Relaxed structures from a DFT study of interstitial O in amorphous In-Ga-Zn oxide (In:Ga:Zn = 1:4:1)

They can include metastable forms and reference structures, such as a clean host or a free molecule. Learned potentials proposed many of the starting structures, and made any amorphous part.

A periodic cell (Ga48In12O103Zn12, charge -2), relaxed in HSE06:
175
Lattice="12.9534 0 0 0 12.9534 0 0 0 12.9534" pbc="T T T"
O 12.176 5.239 0.029
Ga 8.159 7.362 0.014
O 4.73 5.47 0.085
Ga 0.227 10.033 0.274
O 1.508 8.727 0.358
O 8.779 9.119 0.574
O 4.534 0.529 0.677
O 9.884 6.548 0.737
O 2.85 3.197 1.03
Ga 2.941 5.21 0.999
O 7.359 6.312 1.446
Zn 10.541 8.319 1.353
Zn 7.245 10.033 1.397
O 1.45 0.167 1.535
In 7.207 1.778 1.539
O 5.995 3.439 1.648
In 3.251 12.04 1.617
Ga 9.668 12.497 1.607
O 10.278 3.718 1.722
Zn 5.45 6.702 1.656
O 9.19 1.311 1.907
In 12.388 4.644 1.948
Zn 2.764 8.619 1.924
O 3.542 6.74 2.033
O 0.438 10.716 1.987
O 11.381 0.114 2.117
O 12.734 2.636 2.213
O 1.446 5.178 2.305
O 8.254 11.559 2.314
O 3.684 10.246 2.412
Ga 10.936 2.008 2.479
In 1.822 2.063 2.584
In 9.198 5.444 2.573
O 6.344 8.963 2.797
Ga 12.945 12.377 2.833
O 11.194 8.849 3.034
O 3.496 0.614 3.215
O 6.562 0.813 3.344
O 1.471 8.043 3.271
Zn 6.136 4.385 3.363
O 11.279 5.679 3.363
O 8.893 7.306 3.592
Ga 1.898 6.337 3.669
In 0.093 9.456 3.678
Ga 7.133 7.681 3.848
O 8.018 4.147 3.898
O 5.865 6.318 3.912
Zn 4.915 9.916 3.866
Ga 7.646 12.311 3.882
O 0.899 0.573 3.996
Ga 4.943 1.436 3.983
O 4.736 3.246 4.131
O 11.11 2.077 4.325
O 12.309 11.363 4.323
Ga 10.016 8.531 4.386
O 1.791 3.054 4.459
O 3.241 5.658 4.745
Zn 0.07 2.109 4.883
O 6.543 11.187 4.85
O 9.087 12.777 4.919
Zn 2.59 12.873 4.941
Ga 11.837 6.1 5.032
O 9.18 10.02 5.015
Ga 3.272 3.848 5.132
O 4.042 8.473 5.05
O 0.717 6.194 5.272
Ga 4.62 6.752 5.276
O 3.643 11.159 5.261
Ga 10.084 1.281 5.576
O 11.149 7.732 5.62
O 1.074 9.743 5.621
O 4.437 0.955 5.731
Ga 8.03 3.832 5.727
O 7.202 8.194 5.66
Ga 2.889 9.597 5.962
Ga 0.123 11.332 6.001
Ga 7.474 9.979 6.089
Ga 9.96 11.422 6.077
O 11.322 4.907 6.306
In 5.219 11.988 6.44
O 9.208 2.565 6.515
O 8.379 5.481 6.465
O 1.369 12.583 6.52
O 6.668 2.863 6.551
O 11.544 10.594 6.747
O 10.777 0.072 6.794
O 12.681 2.102 6.8
O 3.8 3.708 6.873
O 5.338 6.158 6.855
Ga 4.978 2.274 7.012
Ga 1.228 6.161 7.077
O 5.915 10.113 7.18
O 8.665 10.826 7.321
In 7.125 6.941 7.368
O 6.501 0.287 7.549
Ga 12.17 3.724 7.468
In 11.624 8.742 7.487
O 2.887 6.412 7.702
Ga 0.744 0.832 7.758
O 0.901 4.457 7.75
In 9.964 5.712 7.777
O 2.909 9.344 7.793
O 0.091 7.305 8.011
In 7.873 1.76 8.059
Ga 4.359 5.287 8.283
O 10.065 7.73 8.328
O 4.226 12.029 8.283
Ga 10.949 0.194 8.721
O 4.519 1.688 8.714
O 12.731 12.514 8.679
O 11.123 4.388 8.822
O 7.204 8.452 8.848
O 5.888 4.185 8.931
Ga 3.232 10.699 8.93
O 9.094 0.181 8.977
Zn 3.339 7.803 9.02
Ga 6.069 9.881 8.999
O 1.465 1.828 9.081
Ga 1.82 3.632 9.124
O 8.243 6.141 9.078
Ga 8.503 11.393 9.077
Ga 5.566 0.085 9.234
O 11.383 1.875 9.429
O 8.547 3.31 9.37
O 12.441 9.546 9.478
O 3.439 4.194 9.594
O 4.759 6.676 9.716
Ga 8.813 8.029 9.716
O 6.776 11.445 9.684
Ga 7.413 4.703 9.827
Ga 0.167 7.872 9.799
Ga 4.871 2.983 9.948
O 6.714 1.509 10.017
Ga 10.271 3.238 10.038
O 1.948 11.468 9.953
O 4.521 9.772 10.07
O 9.119 9.929 10.106
Ga 12.887 11.257 10.107
O 1.891 7.982 10.351
O 11.035 11.964 10.377
Zn 0.114 1.991 10.563
O 0.735 3.848 10.639
O 12.336 6.638 10.904
O 4.716 12.731 10.926
Ga 2.92 12.344 11.25
O 10.093 4.485 11.415
O 6.687 5.176 11.428
O 9.457 7.455 11.369
Ga 7.764 1.608 11.468
O 9.609 1.739 11.515
Ga 5.397 6.672 11.471
Ga 10.742 0.275 11.686
Ga 0.465 5.284 11.671
O 4.881 2.846 11.806
O 2.292 1.003 11.873
Ga 10.746 6.148 11.981
O 6.668 7.872 12.033
Ga 4.63 9.802 12.013
In 9.935 10.06 11.953
O 0.291 11.392 11.982
O 12.212 1.259 12.107
Ga 2.332 7.692 12.088
O 4.105 8.074 12.291
O 2.031 5.896 12.431
Ga 5.663 12.483 12.496
O 3.302 11.078 12.556
O 7.665 3.031 12.691
Zn 0.63 0.22 12.812
O 7.213 0.422 12.801
Ga 3.6 1.966 12.813
Ga 6.022 4.089 12.825
O 9.95 11.987 12.831
Zn 9.618 3.379 12.91
O 11.564 9.224 12.886
O 5.971 10.711 12.92
